Calculations on a Ga atom (bonded to 5 O and 1 H; to 4 O without the defect; 2.14 Å from the defect) at interstitial H (charge -1; as H on metal; nearest metals In at 1.8 Å, Ga at 2.1 Å, Ga at 2.6 Å, Ga at 2.8 Å and Ga at 2.8 Å) in a-InGaZnO4 (cooling rate 3 K/ps) with LAK on r²SCAN geometries (remark: such values missed their lab check; a learned potential made the glass; usually not the lowest form at this charge; includes a lasting rearrangement of the glass) yield a ⁷¹Ga quadrupole coupling constant (C_Q) of 14.2 MHz.